Simulation summary

Q: What does r²SCAN give for tetragonal Sr₂Zn₇Si in P4̄m2?
A: The enthalpy of formation is -0.25 eV atom⁻¹.

Task: estimate the r2SCAN shifted to the HSE06 gap result for tetragonal KEuCu₂F₈ in I422.
Answer: direct absorption edge (α = 1 μm⁻¹) 4.07 eV, theoretical offset of the absorption onset above the band gap 0.05 eV, direct absorption edge (α = 10 μm⁻¹) 4.07 eV, direct optical absorption coefficient α at λ = 589 nm 0.00 per μm and maximum theoretical PV efficiency for a 0.5-micrometer-thick absorber (direct absorption only) 0.0 %